| crystal | symmetry | case | functional | remark | highest zone-center phonon frequency [cm⁻¹] |
|---|---|---|---|---|---|
| MgAgZn2 | Cmmm | - | DFT (PBEsol) | without LO-TO splitting | 278 |
| InGa2P2Sb | Imm2 | - | HSE06 hybrid DFT | without LO-TO splitting | 340 |
| CaI6RbSb | P312, trigonal | under biaxial strain of +1.5% in the (0001) plane, other dimensions fixed | SG4 | without LO-TO splitting | 183 |
| PdAl2 | P-62m | - | DFT (PBEsol) | without LO-TO splitting | 360 |
| HISeTi | R3m, rhombohedral | - | r2SCAN+D3(BJ) | without LO-TO splitting | 893 |
| CdI4Li2 | I-42m, tetragonal | - | r2SCAN meta-GGA | without LO-TO splitting | 288 |
| NiTi2 | I4/mmm, tetragonal | under biaxial strain of +2.4% in the (001) plane, other dimensions fixed | HISS | without LO-TO splitting | 319 |
| AuInNi2 | P4/mmm, tetragonal | - | DFT (PBEsol) | without LO-TO splitting | 227 |